crystal & symmetry & case & functional & result \\
\hline
TiAgCuSn & F-43m & - & PET-OMat-S (machine-learned potential) & C11 85.97 GPa; C12 108.6 GPa; C44 31.69 GPa \\
PbSbO2Br & I4mm & - & HSE06+BSE & electron–hole binding energy of the lowest direct excitonic state 0.319 eV; lowest bright exciton energy 2.711 eV; n(589 nm) with excitonic effects 2.841 \\
orthorhombic YTaN2O & Ima2 & - & DFT-PBEsol & CBM effective mass 0.46 m0 \\
tetragonal zinc silicate & I-42m & +1% uniaxial deformation along [001] & mBEEF & strain-induced change in total energy 0.105 meV per atom; uniaxial normal stress (compression negative) 0.436 GPa \\